Within HSE06, KBaSnNbO6 (space group F-43m) is found to have a calculated smallest valence-to-conduction band separation at the same k-point of 4.88 eV and a calculated band gap including spin-orbit coupling of 4.83 eV.